| crystal | space group | case | theory | remark | result | experiment |
|---|---|---|---|---|---|---|
| rutile SnO2 | P42/mnm | - | PBE | - | formation energy -1.6 eV per atom | formation enthalpy = -138.8 kcal/mol, or -2.006 eV/atom (rutile) |
| ordered In0.5Ga0.5Te | P3m1 | - | rev-vdW-DF2 | - | formation energy -0.3 eV per atom | - |
| LaFeSe3 | R3m | - | PBE | doubtful | calculated band gap 0.0 eV | - |
| InGa3Se3S | P3m1 | - | PBE+D3(BJ) | - | lattice constant a 3.793 Å; lattice constant c 15.95 Å; density 4.956 g/cm³; mean distance to the nearest neighbour 2.494 Å; shortest distance from Ga to its first shell of neighbours 2.409 Å; longest distance from Ga to its first shell of neighbours 2.610 Å | - |
| BaCaV2O6 | P-6m2 | - | PBE | - | largest spin moment on one atom 0.249 μB | - |
| CoPdAuIn | F-43m | under an applied pressure of 4 GPa | PBEsol | - | magnetic moment 0.4 μB per atom | - |
| ordered Ta0.5Nb0.5C | R-3m | under an applied pressure of 6 GPa | WC | - | density of states within about 0.2 eV of the Fermi level 0.330 states/eV per atom; mean Fermi velocity 7.776 10⁵ m/s | - |
| AuAlS2 | P4/mmm | -0.5% biaxial strain in the (010) plane | rev-vdW-DF2 | - | density of states within about 0.4 eV of the Fermi level 0.321 states/eV per atom; energy relative to the unstrained cell 0.507 meV/atom; mean in-plane stress, positive in tension -0.774 GPa | - |
| Ge3Si | C2/m | -0.8% biaxial strain in the (100) plane | PBEsol | - | calculated smallest direct gap 0.501 eV | - |
| ordered In0.5Ga0.5N | P3m1 | - | PET-OMAD-S (machine-learned potential) | - | lowest optical phonon at the zone centre (negative if imaginary) 100.5 cm⁻¹ | - |
| Cs2NaAlCl6 | Fm-3m | (001)-plane biaxial strain: -2% | PBEsol | - | calculated smallest direct gap 4.089 eV | - |
| DyPtBi | F-43m | - | PBE | - | largest spin moment on one atom 4.666 μB | - |
| CuMnO2 | C2/m | under +5.4% shear between [001] and [010] | PBE+U | not the ground state | magnetic moment 1.0 μB per atom | - |
| TiGe | P63/mmc | - | PBE | without LO-TO splitting | highest zone-center phonon 305 cm⁻¹ | - |
| wurtzite AlP | - | (11-20)-plane biaxial strain: -2.4% | LDA | - | volume 20 Å³ per atom | - |
| CdZnTe2 | P3m1 | -0.8% biaxial strain in the (0001) plane | PET-OMat-S (machine-learned potential) | without LO-TO splitting | highest zone-center phonon 167 cm⁻¹ | - |